DFT results

We ran HSEsol on Ag3AlGa2S6 in P31m (P31m ordering, 33% unlike pairs) (remark: doubtful: it includes the strain energy of another functional's geometry) and found that its relative energy taking the P31m atomic ordering with 67% unlike-species pairs as zero is -0.383 meV/atom.
We ran N12 on In3AlGa2P3Sb3 in P31m (P31m ordering, 33% unlike pairs) and found that its relative energy taking the P31m atomic ordering with 67% unlike-species pairs as zero is -0.215 meV/atom.